DFT results

Compound, Space group, System, Method, Remark, Result
reaction Ti(N(CH3)2)Cl* → Ti(N(CH3)2)* + Cl* on Si/Ti-terminated C54-TiSi2(131) (axes a < b < c), -, -, rev-vdW-DF2, this method missed its lab check; the saddle has no imaginary mode on a rigid slab, activation energy from the adsorbed reactant 1.32 eV
wolfram (W), No. 229, "ordered substitutional alloy with Ru occupying 1/16 of the W sites, neutral W15Ru supercell, space group Pm-3m, uniaxial tension along [100], transverse stresses relaxed", r2SCAN, -, volume change at 13.4% tensile strain 4.4 %; volume change at 15% tensile strain 4.5 %; volume change at 17.5% tensile strain 4.3 %
β-Ga2O3, C2/m, "Be on Ga's site next to Li on Ga's site, charge -2, spin 1/2, on the Ga site with 4 O at a mean 1.84 Å and the Ga site with 6 O at a mean 2.00 Å, about C1 symmetry, nucleus: Ga with 4 O at 1.82 to 1.88 Å, 1.88 Å from the atom with the most spin", DD-PBE0 on HSE06 geometries, -, ⁶⁹Ga quadrupole coupling constant 25.5 MHz; site spin magnetisation (Voronoi-cell integration) -0.007 electrons
hafnium(IV) silicate (HfSiO4), No. 141, "aluminum dopant on a silicon site adjacent to a silicon-on-hafnium antisite, charge 0, spin 1/2, about C1 symmetry, nucleus: Si with 4 O at 1.57 to 1.64 Å, 2.77 Å from the atom with the most spin", HSE06, "a lower, rearranged state exists; the isotropic part lacks core polarization", ²⁹Si HFC A_xx (principal value of smallest magnitude) 15.3 MHz; middle principal silicon-29 HFC value by magnitude 16.3 MHz; silicon-29 hyperfine interaction along the principal axis of strongest coupling 17.6 MHz
SiO2/4H-SiC stack with (0001) and (000-1) interfaces (model 3), -, O atom (bonded to 2 Si at 1.64 to 1.66 Å with an angle of 135°; 2.6 Å from the defect's centre; 1.7 Å into the amorphous SiO2 from the interface at the C face (000-1) of 4H-SiC) at an O vacancy (charge 0; 1.7 Å into the amorphous SiO2 from the interface at the C face (000-1) of 4H-SiC) in a stack, r2SCAN ΔSCF on HSE06 geometries, atoms' shifts narrowly missed their lab check; one small model of the interface, O 1s binding energy shift with respect to the same atom without the defect -0.33 eV
4H-carborundum, -, "sulfur dopant on a carbon site adjacent to a vanadium dopant on a silicon site, 4H polytype, charge 0, spin 3/2, on the quasi-cubic site of C and the quasi-cubic site of Si, about Cs symmetry, nucleus: Si with 4 C at 1.82 to 1.91 Å, 3.14 Å from the atom with the most spin, mean of 2 alike", r2SCAN on HSE06 geometries, -, site spin magnetisation (Voronoi-cell integration) 0.024 electrons
glassy TiSi2O6, -, "one triplet O2 molecule, at one cell's bottleneck, in a ring of 1 Ti, 7 Si and 8 O atoms, centred 1.69 Å from the nearest atom of the undisturbed glass, closest contact O to O 2.51 Å", r2SCAN+rVV10, not checked against measurements; a learned potential made the glass; the search can miss sites where the gas takes an electron or reacts, "bottleneck energy of the easiest permeation path through the glass, relative to the permeant in vacuum 0.58 eV; diffusion activation energy E_D (maximum along the most favourable pathway through the glass, measured from the most stable site) 0.92 eV; permeation-barrier zero-point correction ΔE_ZPE 0.05 eV"
"SiH3CH3(ads) → CH3(ads) + SiH3(ads) on NbSi2(10-12) (Si termination, I precoverage 5.2 nm⁻²)", -, simulation cell of 1.53 nm² in the surface plane, rev-vdW-DF2, "this method missed its lab check on clean surfaces' barriers; the surface itself rearranges; the layer rearranges into a higher form than its reference, and a lower one may exist; a lower path, on which other bonds change too, may exist", TS energy vs. gas-phase reactant 1.44 eV
bare monoclinic ZrO2(-111), -, "O atom (bonded to C, and to Zr of the surface; O-C 1.29 Å, O-surface Zr 2.16 Å) of intact adsorbed CoCp(CO)2, coverage 0.75 per nm²", r2SCAN on r2SCAN+rVV10 geometries, -, ground-state QTAIM charge of O -1.23 e
extra Ge atom in porous OSG (SiCOH) with CH3:Si = 2:3, -, "charge state 0, averaged over the lowest-energy site in each cell", DD-PBE0 on r2SCAN geometries, not checked against measurements; the glass is a bond-switching model, incorporation energy relative to an isolated Ge atom -1.96 eV
N on Si's site with added H near the interface of SiO2 on Si0.75Ge0.25(001) strained to Si, -, "z = 3.8 Å into Si0.75Ge0.25, with z = 0 at interface 1", HISS, one site in one model; one charge is only metastable; the passivant doesn't stay bonded at the defect; the same calculation in HSE06 missed its lab check, (0/-1) charge transition level above the VBM of Si0.75Ge0.25 1.50 eV
SiH4 adsorbed on Si-terminated IrSi(011) (axes b < a < c) precovered with 4.4 PF3 per nm², -, simulation cell of 1.57 nm² in the surface plane, rev-vdW-DF2, -, sum of net atomic Bader charges over the adsorbate 0.03 e; adsorbate-induced work function change -0.02 eV; ω_max of the adsorbate (harmonic) 2186 cm^-1